Simulation summary

| formula | space group | theory | result |
|---|---|---|---|
| Ga5N3PAs | Imm2 | PET-MAD-S 1.6 (machine-learned potential) | wavenumber of the lowest-lying optical phonon at the Brillouin zone centre (negative if imaginary) 68.22 1/cm |
| AsGeS3 | #12 | r2SCAN+rVV10 | ΔEf -0.28 eV per atom |
| Cu3Ti5 | #123 | rev-vdW-DF2 | volume per atom 14.9 Å^3/atom |
| Ta2In2C | R-3m | HSEsol | calculated VBM–CBM gap 0.00 eV |